compound, space group, case, functional, remark, result
Hf2Se3, P21/m, "(010) surface, 11.0 Å film", PET-OMAD-S (machine-learned potential), -, surface energy σ 0.9 J/m²
CuZn2P2O8, P-1, "(001) surface, 12.3 Å film", HSE06 hybrid DFT, -, E_vac − E_CBM 4.9 eV
tetragonal FeCoScSi2, "I-4m2, #119", "Mn_Fe center, 1 in 5", r2SCAN+rVV10, -, substitutional energy -0.2 eV
Fe5Pt3, Cmmm, "Ga substituting for Pt (next to 8 Fe and 4 Pt), 1 in 12", r2SCAN meta-GGA, -, substitutional energy -0.1 eV
tetragonal Ni4Sc5Mg, "P4/mmm, #123", -, r2SCAN+rVV10, -, volume per atom 17 Å3/atom
orthorhombic AuPd2Ba5, "Fmmm, #69", "neutral Vac_Pd center, 32-atom cell", r2SCAN meta-GGA, -, "near-Fermi-level density of states (DOS, window half-width ≈ 0.4 eV) 0.767 states/eV per atom"
monoclinic Ta2Ti2C3, "C2/m, #12", "(001) face, 15.5 Å film", HSE06 hybrid DFT, -, work function φ 3.3 eV
trigonal Al6Cu2CoRu, "P3m1, #156", "neutral Al_Ru center, 40-atom cell, from the pure elements", HSE06 hybrid DFT, doubtful: it includes the strain energy of another functional's geometry, E_form 1.6 eV
tetragonal Sc2YSb3, "I4/mmm, #139", "(100) face, 8.4 Å film", r2SCAN meta-GGA, -, "near-Fermi-level density of states (DOS, window half-width ≈ 0.2 eV) 0.159 states/eV per atom"
Ge4SSe3, Cmc21, "sheet, 2 layers", HSE06 hybrid DFT, doubtful, E_vac − E_CBM 3.4 eV
Cu3GeO4, Pmn21, "(110) surface, 8.3 Å film", MACE-MPA-0 (machine-learned potential), -, surface energy σ 0.4 J/m²
MnZnTi2O6, R3, "neutral O vacancy (site 2 of 2), 40-atom cell", r2SCAN meta-GGA, -, average outward displacement of the defect's nearest neighbors -0.114 Å; largest displacement of a host atom 0.689 Å
monoclinic Al4In4P3As5, "Cm, #8", "neutral In_Al center (next to 4 As), 32-atom cell", r2SCAN0, -, computed max. energy gap near E_F 2.526 eV; computed gap between the highest occupied and lowest unoccupied levels 2.526 eV
trigonal SnPd6La2, "P-3m1, #164", "(10-11) face, 3.9 Å film", PET-OMAD-S (machine-learned potential), -, surface energy σ 1.2 J/m²
monoclinic SnHfS3Te, "Cm, #8", "neutral Sn_S center (site 2 of 6), 24-atom cell", HISS, -, "near-Fermi-level density of states (DOS, window half-width ≈ 0.4 eV) 0.047 states/eV per atom"
hexagonal GaPt2Mg4Si, "P-6m2, #187", "(11-20) face, 4.3 Å film", HSE06 hybrid DFT, doubtful, "near-Fermi-level density of states (DOS, window half-width ≈ 0.2 eV) 0.531 states/eV per atom"